First-principles data

Within ωB97M-V/C-PCM//B3LYP-D4, the aqueous-phase oxidation of Al(OH)2(H2O)-PH2 (a model cluster for AlP) with Br2 at the Al-P bond (3 further explicit waters, etchant at 1 mol/L, multistep oxidation) (remark: this method missed its lab check; rough, as its top isn't a saddle; the metal has fewer neighbors than in many solids, so may react far more easily than its film; the metal may hold too few waters; ωB97M-V's barriers on metals are below measured ones) is found to have an effective activation Gibbs energy at 25 °C (maximum rise above the lowest preceding minimum, reactants included) of 0.6 kJ/mol and a log10 of the pseudo-first-order Eyring rate constant per bond in s⁻¹ at 25 °C and 1 mol/L etchant of 12.7.

O-attack of NH2OH on the Si–N bond of Si(NH2)2(OH)–NHSiH3 (Si3N4 cluster model) in aqueous solution, cleaving that bond (3 further explicit waters, etchant at 1 mol/L, a second alternative to the lowest path found, associative path) was studied in LC-ωPBE-D3(BJ)/SMD//B3LYP-D4 (remark: this method missed its lab check; rough, as a constrained structure stands in for a saddle; ωB97M-V's Si-N barriers are far below those from measured etch rates), where its effective activation Gibbs energy at 25 °C (maximum rise above the lowest preceding minimum, reactants included) equals 74.1 kJ/mol.

the aqueous cleavage of the Si-Si bond of SiF3-SiH2OH (a cluster model of silicon) by HF (3 further explicit waters, etchant at 1 mol/L, associative path) was studied in ωB97M-V/SMD//B3LYP-D4 (remark: this method missed its lab check), where its overall free-energy barrier ΔG‡ (25 °C, largest climb from the reactants or any earlier minimum, even an off-pathway one) equals 83.1 kJ/mol, its log10 of the pseudo-first-order Eyring rate constant per bond in s⁻¹ at 25 °C and 1 mol/L etchant equals -1.8 and its log_10 of the per-bond second-order Eyring rate constant (M⁻¹ s⁻¹) at 25 °C in the dilute limit equals -1.3.

the aqueous cleavage of the Si-O bond of Si(OSiH3)3-OH (a cluster model of SiO2) by F⁻ with NH4⁺ (3 further explicit waters, etchant at 1 mol/L, its parts already together, associative path) was studied in ωB97M-V/SMD//B3LYP-D4 (remark: this method missed its lab check), where its effective activation Gibbs energy at 25 °C (maximum rise above the lowest preceding minimum, reactants included) equals 58.0 kJ/mol and its log₁₀(k_TST/s⁻¹) per bond (25 °C, [preassociated etchant] = 1 M) equals 2.6.

Within ωB97M-V/C-PCM//B3LYP-D4, Si-O bond breaking by OH⁻(aq) in SiO2 modeled as a SiF3-OSiH3 cluster (6 further explicit waters, etchant at 1 mol/L, an alternative to the lowest path found, associative path) (remark: this method missed its lab check; rough, as a constrained structure stands in for a saddle) is found to have an effective activation Gibbs energy at 25 °C (maximum rise above the lowest preceding minimum, reactants included) of 55.2 kJ/mol.

the aqueous scission of the silicon–germanium bond in Si(GeH3)2(OH)-GeH3 (a molecular model for SiGe) by HF in the presence of H3O⁺ (3 further explicit waters, etchant at 1 mol/L, its parts already together, associative path) was studied in ωB97M-V/C-PCM//B3LYP-D4 (remark: this method missed its lab check; ωB97M-V's barriers for Ge and SiGe are far above those from measured etch rates), where its effective activation Gibbs energy at 25 °C (maximum rise above the lowest preceding minimum, reactants included) equals 127.7 kJ/mol and its log₁₀(k_TST/s⁻¹) per bond (25 °C, [preassociated etchant] = 1 M) equals -9.6.

Within ωB97M-V/C-PCM//B3LYP-D4, the aqueous cleavage of the Sn-O bond of Sn(OH)3-OSn(OH)3 (a cluster model of SnO2) by water (3 further explicit waters, in pure water, hydrolysis) (remark: this method missed its lab check; the metal has fewer neighbors than in many solids, so may react far more easily than its film; the metal may hold too few waters; ωB97M-V's barriers on metals are below measured ones; forms with a further bridge, which can be much lower, were left out) is found to have an effective activation Gibbs energy at 25 °C (maximum rise above the lowest preceding minimum, reactants included) of 48.2 kJ/mol and a log10 k (Eyring, per bond, k in s⁻¹, 25 °C, pure water) of 4.4.

the reaction of F⁻ with the SiGe oxide cluster model Ge(OH)3-OSiH3 that breaks the Ge–O bond in aqueous solution (1 further explicit water, etchant at 1 mol/L, associative path) was studied in ωB97M-V/SMD//B3LYP-D4 (remark: this method missed its lab check; with so few waters the barrier may be far off), where its effective activation Gibbs energy at 25 °C (maximum rise above the lowest preceding minimum, reactants included) equals 61.1 kJ/mol, its log10 of the pseudo-first-order Eyring rate constant per bond in s⁻¹ at 25 °C and 1 mol/L etchant equals 2.1 and its log_10 of the per-bond second-order Eyring rate constant (M⁻¹ s⁻¹) at 25 °C in the dilute limit equals 8.9.

the wet-etch step in which aqueous F⁻ breaks the Hf-O bond of the HfO2 cluster model Hf(OH)3-OHf(OH)3 (6 further explicit waters, etchant at 1 mol/L, a path on which the metal first binds the new group) was studied in ωB97M-V/C-PCM//B3LYP-D4 (remark: this method missed its lab check; the metal has fewer neighbors than in many solids, so may react far more easily than its film; the metal may hold too few waters; ωB97M-V's barriers on metals are below measured ones; forms with a further bridge, which can be much lower, were left out), where its effective activation Gibbs energy at 25 °C (maximum rise above the lowest preceding minimum, reactants included) equals 47.1 kJ/mol and its log10 of the pseudo-first-order Eyring rate constant per bond in s⁻¹ at 25 °C and 1 mol/L etchant equals 4.5.

the aqueous cleavage of the Sn-O bond of Sn(OH)3-OIn(OH)2(H2O) (a cluster model of an oxide of In, Ga, Zn or Sn, such as IGZO or ITO) by acid hydrolysis with H3O⁺ (3 further explicit waters, etchant at 1 mol/L, hydrolysis) was studied in PBE0-D3(BJ)/SMD//B3LYP-D4 (remark: this method missed its lab check; the metal has fewer neighbors than in many solids, so may react far more easily than its film; the metal may hold too few waters; ωB97M-V's barriers on metals are below measured ones; forms with a further bridge, which can be much lower, were left out), where its effective activation Gibbs energy at 25 °C (maximum rise above the lowest preceding minimum, reactants included) equals 48.1 kJ/mol and its log10 of the pseudo-first-order Eyring rate constant per bond in s⁻¹ at 25 °C and 1 mol/L etchant equals 4.4.

Within LC-ωPBE-D3(BJ)/SMD//B3LYP-D4, the aqueous cleavage of the Ga-O bond of Ga(OH)F(H2O)-OGa(OH)2(H2O) (a cluster model of Ga2O3) by HF with H3O⁺ (3 further explicit waters, etchant at 1 mol/L, its parts already together, a path on which the metal first binds the new group) (remark: this method missed its lab check; the metal has fewer neighbors than in many solids, so may react far more easily than its film; the metal may hold too few waters; ωB97M-V's barriers on metals are below measured ones; forms with a further bridge, which can be much lower, were left out) is found to have an effective activation Gibbs energy at 25 °C (maximum rise above the lowest preceding minimum, reactants included) of 32.4 kJ/mol and a log₁₀(k_TST/s⁻¹) per bond (25 °C, [preassociated etchant] = 1 M) of 7.1.

the aqueous cleavage of the Si-O bond of Si(OSiH3)(OH)F-OSiH3 (a cluster model of SiO2) by HF with HCl (3 further explicit waters, etchant at 1 mol/L, its parts already together, associative path) was studied in PBE0-D3(BJ)/SMD//B3LYP-D4 (remark: this method missed its lab check), where its effective activation Gibbs energy at 25 °C (maximum rise above the lowest preceding minimum, reactants included) equals 56.2 kJ/mol and its log₁₀(k_TST/s⁻¹) per bond (25 °C, [preassociated etchant] = 1 M) equals 2.9.